Relaxed structures from a DFT study of these cases:
- a 2-atom Pt cluster on bare Si(100), with buckled dimers (p(2×2))
- a single Pt adatom on bare Si(100), with buckled dimers (p(2×2))
- a 3-atom Pt cluster on bare Si(100), with buckled dimers (p(2×2))

They can include metastable forms and reference structures, such as a clean host or a free molecule. Learned potentials proposed many of the starting structures, and made any amorphous part.

A slab (H16PtSi56), relaxed in r2SCAN+rVV10 with the first 32 atoms held:
73
Lattice="10.8715 0 0 0 10.8715 0 0 0 27.7" pbc="T T F"
H 0.814 0.798 2.007
H 6.227 0.815 2
H 1.92 1.904 2.007
H 7.338 1.927 2
H 3.515 3.532 2.007
H 8.969 3.509 2
H 4.622 4.638 2.007
H 10.08 4.621 2
H 6.25 6.233 2.007
H 0.791 6.251 2
H 7.356 7.34 2.007
H 1.903 7.362 2
H 3.533 8.945 2
H 8.951 8.968 2.007
H 4.644 10.056 2
H 10.057 10.074 2.007
Si 0 0 2.928
Si 5.436 0 2.928
Si 2.718 2.718 2.928
Si 8.154 2.718 2.928
Si 0 5.436 2.928
Si 5.436 5.436 2.928
Si 2.718 8.154 2.928
Si 8.154 8.154 2.928
Si 4.077 1.359 4.287
Si 9.513 1.359 4.287
Si 1.359 4.077 4.287
Si 6.795 4.077 4.287
Si 4.077 6.795 4.287
Si 9.513 6.795 4.287
Si 1.359 9.513 4.287
Si 6.795 9.513 4.287
Si 8.135 0.023 5.637
Si 5.469 2.689 5.636
Si 10.847 2.742 5.646
Si 2.696 5.456 5.636
Si 0.03 8.121 5.638
Si 2.738 10.852 5.648
Si 8.17 5.42 5.652
Si 5.4 8.191 5.653
Si 1.353 1.365 6.913
Si 4.083 4.07 6.892
Si 6.783 6.806 6.92
Si 9.521 9.507 6.893
Si 6.784 1.338 7.082
Si 9.507 4.084 7.09
Si 1.382 6.806 7.083
Si 4.064 9.527 7.112
Si 2.738 2.71 8.224
Si 5.413 5.434 8.229
Si 8.154 8.178 8.226
Si 0.01 10.851 8.228
Si 5.433 0.01 8.519
Si 8.153 2.648 8.503
Si 0.069 5.439 8.501
Si 2.709 8.158 8.521
Pt 8.864 4.724 9.678
Si 9.668 1.319 9.756
Si 4.073 1.509 9.777
Si 1.404 3.927 9.751
Si 6.522 4.056 9.774
Si 4.207 6.789 9.771
Si 9.529 7.064 9.768
Si 6.806 9.387 9.766
Si 1.205 9.51 9.783
Si 2.006 0.708 10.482
Si 3.448 4.716 10.536
Si 8.878 10.146 10.536
Si 7.36 6.217 10.578
Si 0.438 2.287 11.194
Si 5.803 7.793 11.239
Si 4.979 3.121 11.29
Si 10.462 8.603 11.29

A slab (H16PtSi56), relaxed in PBEsol with the first 32 atoms held:
73
Lattice="10.8715 0 0 0 10.8715 0 0 0 27.7" pbc="T T F"
H 0.814 0.798 2.007
H 6.227 0.815 2
H 1.92 1.904 2.007
H 7.338 1.927 2
H 3.515 3.532 2.007
H 8.969 3.509 2
H 4.622 4.638 2.007
H 10.08 4.621 2
H 6.25 6.233 2.007
H 0.791 6.251 2
H 7.356 7.34 2.007
H 1.903 7.362 2
H 3.533 8.945 2
H 8.951 8.968 2.007
H 4.644 10.056 2
H 10.057 10.074 2.007
Si 0 0 2.928
Si 5.436 0 2.928
Si 2.718 2.718 2.928
Si 8.154 2.718 2.928
Si 0 5.436 2.928
Si 5.436 5.436 2.928
Si 2.718 8.154 2.928
Si 8.154 8.154 2.928
Si 4.077 1.359 4.287
Si 9.513 1.359 4.287
Si 1.359 4.077 4.287
Si 6.795 4.077 4.287
Si 4.077 6.795 4.287
Si 9.513 6.795 4.287
Si 1.359 9.513 4.287
Si 6.795 9.513 4.287
Si 8.134 0.023 5.633
Si 5.47 2.688 5.633
Si 10.847 2.742 5.644
Si 8.172 5.418 5.645
Si 2.695 5.457 5.633
Si 0.031 8.121 5.634
Si 2.739 10.851 5.645
Si 5.397 8.192 5.651
Si 1.354 1.364 6.912
Si 4.084 4.071 6.886
Si 6.784 6.803 6.914
Si 9.521 9.508 6.888
Si 6.782 1.335 7.073
Si 9.507 4.085 7.08
Si 1.386 6.81 7.074
Si 4.062 9.528 7.107
Si 2.74 2.713 8.219
Si 5.415 5.433 8.223
Si 8.153 8.176 8.219
Si 0.008 10.849 8.224
Si 5.432 0.011 8.507
Si 8.154 2.646 8.486
Si 0.07 5.438 8.482
Si 2.71 8.158 8.512
Pt 8.862 4.725 9.646
Si 9.676 1.337 9.743
Si 1.391 3.925 9.736
Si 9.545 7.066 9.749
Si 4.082 1.517 9.763
Si 6.517 4.035 9.76
Si 4.22 6.802 9.76
Si 6.798 9.382 9.75
Si 1.194 9.495 9.773
Si 1.991 0.718 10.418
Si 3.465 4.705 10.47
Si 7.338 6.231 10.511
Si 8.893 10.136 10.47
Si 0.439 2.293 11.197
Si 5.802 7.803 11.249
Si 4.975 3.118 11.296
Si 10.456 8.601 11.295

A slab (H16PtSi56), relaxed in rev-vdW-DF2 with the first 32 atoms held:
73
Lattice="10.8715 0 0 0 10.8715 0 0 0 27.7" pbc="T T F"
H 0.814 0.798 2.007
H 6.227 0.815 2
H 1.92 1.904 2.007
H 7.338 1.927 2
H 3.515 3.532 2.007
H 8.969 3.509 2
H 4.622 4.638 2.007
H 10.08 4.621 2
H 6.25 6.233 2.007
H 0.791 6.251 2
H 7.356 7.34 2.007
H 1.903 7.362 2
H 3.533 8.945 2
H 8.951 8.968 2.007
H 4.644 10.056 2
H 10.057 10.074 2.007
Si 0 0 2.928
Si 5.436 0 2.928
Si 2.718 2.718 2.928
Si 8.154 2.718 2.928
Si 0 5.436 2.928
Si 5.436 5.436 2.928
Si 2.718 8.154 2.928
Si 8.154 8.154 2.928
Si 4.077 1.359 4.287
Si 9.513 1.359 4.287
Si 1.359 4.077 4.287
Si 6.795 4.077 4.287
Si 4.077 6.795 4.287
Si 9.513 6.795 4.287
Si 1.359 9.513 4.287
Si 6.795 9.513 4.287
Si 8.134 0.023 5.648
Si 5.467 2.692 5.647
Si 2.695 5.456 5.647
Si 0.027 8.124 5.648
Si 10.849 2.74 5.652
Si 8.171 5.418 5.662
Si 5.401 8.188 5.664
Si 2.737 10.852 5.658
Si 1.353 1.365 6.937
Si 4.082 4.074 6.916
Si 6.785 6.803 6.944
Si 9.517 9.508 6.917
Si 6.783 1.341 7.098
Si 9.511 4.079 7.102
Si 1.379 6.808 7.098
Si 4.064 9.526 7.128
Si 2.738 2.712 8.257
Si 5.416 5.434 8.264
Si 8.153 8.174 8.261
Si 0.007 10.85 8.261
Si 5.432 0.013 8.54
Si 8.156 2.659 8.523
Si 0.058 5.436 8.52
Si 2.708 8.158 8.542
Si 9.667 1.333 9.791
Si 4.079 1.509 9.816
Si 1.391 3.93 9.787
Si 6.512 4.049 9.823
Pt 8.861 4.726 9.775
Si 4.205 6.796 9.81
Si 9.535 7.072 9.816
Si 6.801 9.392 9.804
Si 1.204 9.502 9.822
Si 2.002 0.709 10.523
Si 3.444 4.714 10.578
Si 8.882 10.151 10.578
Si 7.342 6.233 10.661
Si 0.422 2.304 11.272
Si 5.767 7.832 11.318
Si 4.985 3.103 11.372
Si 10.477 8.595 11.372

A slab (H16Pt2Si56), relaxed in r2SCAN+rVV10 with the first 32 atoms held:
74
Lattice="10.8715 0 0 0 10.8715 0 0 0 27.7" pbc="T T F"
H 0.814 0.798 2.007
H 6.227 0.815 2
H 1.92 1.904 2.007
H 7.338 1.927 2
H 3.515 3.532 2.007
H 8.969 3.509 2
H 4.622 4.638 2.007
H 10.08 4.621 2
H 6.25 6.233 2.007
H 0.791 6.251 2
H 7.356 7.34 2.007
H 1.903 7.362 2
H 3.533 8.945 2
H 8.951 8.968 2.007
H 4.644 10.056 2
H 10.057 10.074 2.007
Si 0 0 2.928
Si 5.436 0 2.928
Si 2.718 2.718 2.928
Si 8.154 2.718 2.928
Si 0 5.436 2.928
Si 5.436 5.436 2.928
Si 2.718 8.154 2.928
Si 8.154 8.154 2.928
Si 4.077 1.359 4.287
Si 9.513 1.359 4.287
Si 1.359 4.077 4.287
Si 6.795 4.077 4.287
Si 4.077 6.795 4.287
Si 9.513 6.795 4.287
Si 1.359 9.513 4.287
Si 6.795 9.513 4.287
Si 10.838 2.732 5.639
Si 2.731 5.428 5.637
Si 8.159 5.435 5.622
Si 0.03 8.154 5.638
Si 5.405 8.199 5.633
Si 5.467 2.686 5.652
Si 2.698 10.869 5.675
Si 8.15 10.864 5.656
Si 6.766 6.803 6.911
Si 1.257 1.323 7.006
Si 4.056 4.019 6.969
Si 9.503 4.096 7.016
Si 1.429 6.834 7.003
Si 9.522 9.483 6.981
Si 6.831 1.361 7.07
Si 4.109 9.567 7.072
Si 2.689 2.623 8.296
Si 0.093 5.44 8.318
Si 5.415 5.454 8.258
Si 8.143 8.101 8.288
Si 8.201 2.729 8.446
Si 2.785 8.165 8.426
Si 5.463 0.046 8.505
Si 10.737 10.849 8.471
Si 6.59 4.001 9.688
Si 1.485 4.094 9.671
Si 9.549 6.688 9.739
Si 6.871 9.458 9.749
Si 1.503 9.627 9.746
Si 4.002 1.409 9.825
Si 4.311 6.939 9.777
Pt 9.743 1.665 9.941
Si 3.567 4.856 10.42
Si 8.908 10.452 10.432
Pt 8.891 4.401 10.529
Si 10.398 8.707 10.525
Si 7.329 6.142 10.586
Si 0.93 1.489 11.155
Si 4.96 3.16 11.156
Si 2.716 0.042 11.315
Si 5.912 7.886 11.289
Si 0.008 3.519 11.474

A slab (H16Pt2Si56), relaxed in PBEsol with the first 32 atoms held:
74
Lattice="10.8715 0 0 0 10.8715 0 0 0 27.7" pbc="T T F"
H 0.814 0.798 2.007
H 6.227 0.815 2
H 1.92 1.904 2.007
H 7.338 1.927 2
H 3.515 3.532 2.007
H 8.969 3.509 2
H 4.622 4.638 2.007
H 10.08 4.621 2
H 6.25 6.233 2.007
H 0.791 6.251 2
H 7.356 7.34 2.007
H 1.903 7.362 2
H 3.533 8.945 2
H 8.951 8.968 2.007
H 4.644 10.056 2
H 10.057 10.074 2.007
Si 0 0 2.928
Si 5.436 0 2.928
Si 2.718 2.718 2.928
Si 8.154 2.718 2.928
Si 0 5.436 2.928
Si 5.436 5.436 2.928
Si 2.718 8.154 2.928
Si 8.154 8.154 2.928
Si 4.077 1.359 4.287
Si 9.513 1.359 4.287
Si 1.359 4.077 4.287
Si 6.795 4.077 4.287
Si 4.077 6.795 4.287
Si 9.513 6.795 4.287
Si 1.359 9.513 4.287
Si 6.795 9.513 4.287
Si 5.463 2.688 5.644
Si 10.843 2.729 5.638
Si 2.725 5.439 5.634
Si 8.159 5.436 5.617
Si 0.033 8.152 5.639
Si 5.394 8.207 5.628
Si 8.158 10.857 5.647
Si 2.688 0.004 5.679
Si 6.759 6.803 6.892
Si 1.233 1.311 7.026
Si 6.829 1.353 7.041
Si 4.044 4.021 6.955
Si 9.51 4.1 7.008
Si 1.429 6.838 7.013
Si 9.53 9.482 6.98
Si 4.104 9.575 7.068
Si 5.403 5.458 8.234
Si 2.696 2.62 8.283
Si 0.098 5.428 8.328
Si 8.134 8.094 8.269
Si 8.188 2.729 8.401
Si 2.773 8.189 8.434
Si 5.481 0.045 8.481
Si 10.682 10.862 8.513
Si 6.581 3.99 9.66
Si 1.502 4.084 9.695
Si 9.597 6.763 9.725
Si 6.909 9.478 9.718
Si 4.062 1.443 9.781
Si 4.322 6.966 9.761
Si 1.538 9.716 9.758
Pt 9.741 1.773 9.923
Pt 8.926 4.469 10.353
Si 3.618 4.847 10.36
Si 7.305 6.2 10.384
Si 10.378 8.858 10.463
Si 8.857 10.587 10.528
Si 1.045 1.669 10.938
Si 4.997 3.16 11.19
Si 2.756 0.159 11.315
Si 5.945 7.901 11.259
Si 10.796 3.565 11.508

A slab (H16Pt2Si56), relaxed in rev-vdW-DF2 with the first 32 atoms held:
74
Lattice="10.8715 0 0 0 10.8715 0 0 0 27.7" pbc="T T F"
H 0.814 0.798 2.007
H 6.227 0.815 2
H 1.92 1.904 2.007
H 7.338 1.927 2
H 3.515 3.532 2.007
H 8.969 3.509 2
H 4.622 4.638 2.007
H 10.08 4.621 2
H 6.25 6.233 2.007
H 0.791 6.251 2
H 7.356 7.34 2.007
H 1.903 7.362 2
H 3.533 8.945 2
H 8.951 8.968 2.007
H 4.644 10.056 2
H 10.057 10.074 2.007
Si 0 0 2.928
Si 5.436 0 2.928
Si 2.718 2.718 2.928
Si 8.154 2.718 2.928
Si 0 5.436 2.928
Si 5.436 5.436 2.928
Si 2.718 8.154 2.928
Si 8.154 8.154 2.928
Si 4.077 1.359 4.287
Si 9.513 1.359 4.287
Si 1.359 4.077 4.287
Si 6.795 4.077 4.287
Si 4.077 6.795 4.287
Si 9.513 6.795 4.287
Si 1.359 9.513 4.287
Si 6.795 9.513 4.287
Si 10.836 2.736 5.648
Si 2.731 5.427 5.649
Si 8.16 5.434 5.63
Si 5.405 8.198 5.642
Si 5.464 2.687 5.663
Si 0.028 8.154 5.654
Si 2.699 10.868 5.682
Si 8.154 10.86 5.666
Si 6.774 6.806 6.925
Si 1.261 1.329 7.018
Si 4.056 4.022 6.995
Si 9.498 4.095 7.038
Si 1.424 6.825 7.024
Si 9.525 9.486 7.013
Si 6.83 1.355 7.08
Si 4.106 9.564 7.088
Si 2.691 2.621 8.33
Si 5.424 5.46 8.281
Si 8.141 8.099 8.323
Si 0.088 5.429 8.356
Si 2.778 8.162 8.449
Si 5.465 0.043 8.525
Si 8.199 2.719 8.466
Si 10.743 10.868 8.496
Si 6.593 3.992 9.72
Si 1.462 4.067 9.731
Si 9.553 6.692 9.783
Si 4.306 6.936 9.807
Si 6.857 9.449 9.789
Si 1.51 9.643 9.777
Si 4.015 1.407 9.857
Pt 9.742 1.68 9.985
Si 3.559 4.838 10.469
Si 8.891 10.461 10.508
Pt 8.904 4.409 10.6
Si 7.315 6.152 10.647
Si 10.403 8.715 10.585
Si 0.96 1.511 11.184
Si 4.981 3.144 11.233
Si 2.748 0.031 11.377
Si 5.875 7.907 11.373
Si 0.005 3.532 11.61
